Computed values

bare W(110), reaction [C8H17S]* + MoCl5 → Cl* + [C8H17S]MoCl4* at a full inhibitor layer of 1-octanethiol (bound by OctSH → C8H17S* + ½ H2; 6.1 per nm²), less one molecule per cell,, 1.48 nm² cell, gas at 10 Pa / transition-state theory on optB88-vdW//r2SCAN+rVV10 (remark: not checked against measurements; from a constrained structure, not a true saddle; the adsorbed precursor is ionized, so this holds only at about one per cell; the separated products may be too high; the top may be a constrained point on the way into the layer; with estimated vibrations) / log10 of the net rate per site in s⁻¹, ignoring competing reactions (250 °C) 1.6 / log10 of the net rate per site in s⁻¹, ignoring competing reactions (400 °C) 1.0 / log10 of the net rate per site in s⁻¹, ignoring competing reactions (550 °C) 0.7
a-HfO2 with a surface OH coverage of 6.7 per nm², reaction [C7H7N]H* + Hf(NMe2)4 → [C7H7N]Hf(NMe2)3* + HNMe2 (Hf(NMe2)4 = tetrakis(dimethylamido)hafnium) at a full inhibitor layer of p-toluidine (bound by toluidine + OH* → C7H8N* + H2O; 4.2 per nm²), less one molecule per cell,, 1.19 nm² cell, gas at 10 Pa / transition-state theory on optB88-vdW//r2SCAN+rVV10 (remark: not checked against measurements; an unconfirmed saddle; one patch of a glass that a learned potential made; other bonds change too; with estimated vibrations) / log10 of the net rate per site in s⁻¹, ignoring competing reactions (150 °C) -17.0 / log10 of the net rate per site in s⁻¹, ignoring competing reactions (250 °C) -14.9 / log10 of the net rate per site in s⁻¹, ignoring competing reactions (350 °C) -13.5
clean Ru(0001) surface, reaction C5H9O2* + H2 → tBuCOOH + H* at a full inhibitor layer of pivalic acid (bound by tBuCOOH → C5H9O2* + ½ H2; 3.8 per nm²), 1.57 nm² cell, gas at 10 Pa / transition-state theory on optB88-vdW//r2SCAN+rVV10 (remark: r2SCAN+rVV10 missed its lab check on layers' densities and losses; a bond of the adsorbed molecule is much longer than in the gas; the loss may only thin the layer) / log10 of the net rate per site in s⁻¹, ignoring competing reactions (150 °C) -2.8 / log10 of the net rate per site in s⁻¹, ignoring competing reactions (250 °C) -0.6 / log10 of the net rate per site in s⁻¹, ignoring competing reactions (350 °C) 0.5 / log10 of the net rate per site in s⁻¹, ignoring competing reactions (450 °C) 1.0
clean Cu(111) surface, reaction [C4H3S]* + HfCp(NMe2)3 → NMe2* + [C4H3S]Hf(C5H5)(NMe2)2* (HfCp(NMe2)3 = (cyclopentadienyl)tris(dimethylamido)hafnium) at a full inhibitor layer of thiophene (bound by thiophene → C4H3S* + ½ H2; 4.7 per nm²), less one molecule per cell,, 1.48 nm² cell, gas at 10 Pa / transition-state theory on rev-vdW-DF2//r2SCAN+rVV10 (remark: not checked against measurements; from a constrained structure, not a true saddle; the final products' energy is unknown; with estimated vibrations) / log10 of the net rate per site in s⁻¹, ignoring competing reactions (150 °C) -26.0 / log10 of the net rate per site in s⁻¹, ignoring competing reactions (250 °C) -21.6 / log10 of the net rate per site in s⁻¹, ignoring competing reactions (350 °C) -18.5
a-MoO3 with 4.1 OH/nm² (Mo native oxide model), reaction [C4H9O3P]H* + MoCl5 → [C4H9O3P]MoCl4* + HCl at a full inhibitor layer of butylphosphonic acid (bound by BuPO3H2 + OH* → PC4H10O3* + H2O; 3.4 per nm²), 1.46 nm² cell, gas at 10 Pa / transition-state theory on rev-vdW-DF2//r2SCAN+rVV10 (remark: not checked against measurements; a chelated product may be lower; from a constrained structure, not a true saddle; one patch of a glass that a learned potential made; the products lie above the transition state; the separated products may be too high; with estimated vibrations) / log10 of the net rate per site in s⁻¹, ignoring competing reactions (250 °C) -0.5 / log10 of the net rate per site in s⁻¹, ignoring competing reactions (400 °C) -0.1 / log10 of the net rate per site in s⁻¹, ignoring competing reactions (550 °C) 0.2
hydroxylated m-ZrO2(-111) with 4.5 bridging OH/nm², reaction Zr(NMe2)4 → Zr(NMe2)4* (between the inhibitors; Zr(NMe2)4 = tetrakis(dimethylamido)zirconium) at a full inhibitor layer of butanethiol (bound by BuSH + OH* → C4H9S* + H2O; 3.0 per nm²), less one molecule per cell,, 1.33 nm² cell, gas at 10 Pa / transition-state theory on ωB97M-V//r2SCAN+rVV10 (remark: not checked against measurements; a lower path may exist; from a constrained structure, not a true saddle; the product can fall back, so it assumes a further step that takes 1 s; the top may be a constrained point on the way into the layer; with estimated vibrations) / log10 of the net rate per site in s⁻¹, ignoring competing reactions (150 °C) 2.8 / log10 of the net rate per site in s⁻¹, ignoring competing reactions (250 °C) 0.2 / log10 of the net rate per site in s⁻¹, ignoring competing reactions (350 °C) -3.2
a-SiO2 with a surface OH coverage of 4.1 per nm², reaction O-H* + Ru(EtCp)2 → O-Ru(EtCp)* + EtCpH (Ru(EtCp)2 = bis(ethylcyclopentadienyl)ruthenium) at a full inhibitor layer of 1,3-dimethylimidazol-2-ylidene (bound by IMe + H* → C5H9N2*; 0.7 per nm²), 1.45 nm² cell, gas at 10 Pa / transition-state theory on HSE06-D3(BJ)//r2SCAN+rVV10 (remark: not checked against measurements; one patch of a glass that a learned potential made; the product can fall back, so it assumes a further step that takes 1 s; the slab has a lower form; with estimated vibrations) / log10 of the net rate per site in s⁻¹, ignoring competing reactions (150 °C) -18.9 / log10 of the net rate per site in s⁻¹, ignoring competing reactions (250 °C) -14.9 / log10 of the net rate per site in s⁻¹, ignoring competing reactions (350 °C) -12.9
bare TiN(100), reaction [C2H3O2]* + RuCpEt(CO)2 → [C2H3O2]Ru(C5H5)Et(CO)* + CO (RuCpEt(CO)2 = dicarbonyl(cyclopentadienyl)(ethyl)ruthenium) at a full inhibitor layer of acetic acid (bound by AcOH → C2H3O2* + ½ H2; 5.6 per nm²), less one molecule per cell,, 1.78 nm² cell, gas at 10 Pa / transition-state theory on r2SCAN+rVV10 (remark: not checked against measurements; from a constrained structure, not a true saddle; the final products' energy is unknown; with estimated vibrations) / log10 of the net rate per site in s⁻¹, ignoring competing reactions (150 °C) -30.2 / log10 of the net rate per site in s⁻¹, ignoring competing reactions (250 °C) -24.7 / log10 of the net rate per site in s⁻¹, ignoring competing reactions (350 °C) -21.0
bare cubic TaN(100), distorted, reaction C2H3O2* → CH3* + CO2 at a full inhibitor layer of acetic acid (bound by AcOH → C2H3O2* + ½ H2; 5.2 per nm²), 1.54 nm² cell / transition-state theory on rev-vdW-DF2//r2SCAN+rVV10 (remark: r2SCAN+rVV10 missed its lab check on layers' densities and losses; a higher saddle may lie on the way; a structure isn't fully relaxed; faster ways of decomposing weren't searched; the ideal slab's distortion is peculiar to this cell; with estimated vibrations) / log10 of the net rate per site in s⁻¹, ignoring competing reactions (150 °C) -17.9 / log10 of the net rate per site in s⁻¹, ignoring competing reactions (250 °C) -11.9 / log10 of the net rate per site in s⁻¹, ignoring competing reactions (350 °C) -7.8 / log10 of the net rate per site in s⁻¹, ignoring competing reactions (450 °C) -4.8
amorphous Si3N4 with F and NH surface densities of 4.3 and 4.3 nm⁻², respectively, reaction N-H* + Ru(PhEt)(Et-chd) → N-Ru(Et-chd)(PhEt·H)* (Ru(PhEt)(Et-chd) = (1-ethyl-1,4-cyclohexadiene)(ethylbenzene)ruthenium), 1.16 nm² cell, gas at 10 Pa / transition-state theory on rev-vdW-DF2//r2SCAN+rVV10 (remark: this method missed its lab check on sticking probabilities; a higher saddle may lie on the way; a lower path may exist; crowded by its periodic images; its edge-sharing tetrahedra may be unusually reactive; one patch of a glass that a learned potential made; the product can fall back, so it assumes a further step that takes 1 s; the slab has a lower form; with estimated vibrations) / log10 of the net rate per site in s⁻¹, ignoring competing reactions (150 °C) -17.9 / log10 of the net rate per site in s⁻¹, ignoring competing reactions (250 °C) -17.4 / log10 of the net rate per site in s⁻¹, ignoring competing reactions (350 °C) -17.1 / log10 of the net rate per site in s⁻¹, ignoring competing reactions (450 °C) -16.9
clean Co(0001) surface, reaction HfCpCl3 → HfCl3* + C5H5* (HfCpCl3 = trichloro(cyclopentadienyl)hafnium), 0.84 nm² cell, gas at 10 Pa / transition-state theory on optB88-vdW//r2SCAN+rVV10 (remark: r2SCAN+rVV10 missed its lab check on sticking probabilities; crowded by its periodic images; from a constrained structure, not a true saddle; the product can fall back, so it assumes a further step that takes 1 s; with estimated vibrations) / log10 of the net rate per site in s⁻¹, ignoring competing reactions (150 °C) 3.7 / log10 of the net rate per site in s⁻¹, ignoring competing reactions (250 °C) 4.0 / log10 of the net rate per site in s⁻¹, ignoring competing reactions (350 °C) 2.7 / log10 of the net rate per site in s⁻¹, ignoring competing reactions (450 °C) 0.5
disordered RuO2 layer on Ru(0001), with 3.8 OH per nm² (a model of ruthenium's native oxide), reaction C2H3O2* → C2H3O* + O* at a full inhibitor layer of acetic acid (bound by AcOH + OH* → C2H3O2* + H2O; 3.8 per nm²), 1.57 nm² cell / transition-state theory on rev-vdW-DF2//r2SCAN+rVV10 (remark: r2SCAN+rVV10 missed its lab check on layers' densities and losses; a lower path may exist; faster ways of decomposing weren't searched; its electronic state is in doubt; one patch of a glass that a learned potential made; the loss may only thin the layer; the product can fall back, so it assumes a further step that takes 1 s; the products may lie far above their lowest places; with estimated vibrations) / log10 of the net rate per site in s⁻¹, ignoring competing reactions (150 °C) -16.9 / log10 of the net rate per site in s⁻¹, ignoring competing reactions (250 °C) -13.6 / log10 of the net rate per site in s⁻¹, ignoring competing reactions (350 °C) -11.4 / log10 of the net rate per site in s⁻¹, ignoring competing reactions (450 °C) -9.8